Computed values

pristine C54-TiSi₂(001), H2O adsorbed on a full inhibitor layer of butylphosphonic acid (bound by BuPO3H2 → PC4H10O3* + H*; 3.8 per nm²), A = 1.57 nm² per cell
functional: optB88-vdW//r²SCAN+rVV10
remark: r2SCAN+rVV10 missed its lab check on layers' densities and losses; includes a rearrangement of the surface; the slab has a lower form
molecular adsorption energy (negative if bound): -0.77 eV

Mo(110) (clean surface), reaction Ta(NtBu)(NMe2)3 → C10H26N4Ta* + H* (by C-H scission; Ta(NtBu)(NMe2)3 = (tert-butylimido)tris(dimethylamido)tantalum) at a full inhibitor layer of butanethiol (bound by BuSH → C4H9S* + ½ H2; 5.9 per nm²), 10 Pa gas pressure, 1.54 nm² cell
functional: transition-state theory on optB88-vdW//r²SCAN+rVV10
remark: not checked against measurements; from a constrained structure, not a true saddle; the inhibitors move aside, over an unknown barrier; with estimated vibrations
Arrhenius activation energy of the reaction from the adsorbed state (250 °C): 6.63 eV
log10 of the rate constant of the reaction from the adsorbed state in s⁻¹ (250 °C): -54.2
log10 of the reaction probability per collision (250 °C): -66.9